compound, symmetry, case, theory, remark, result
Ge2CO2, I-4m2, "sheet, 1 layer", HSE06@PBE, -, calculated band gap 3.05 eV
GaN, -, "neutral vacancy on the Ga sublattice, supercell size: 36 atoms", DFT-PBE, doubtful, net spin moment of the cell 3.001 μB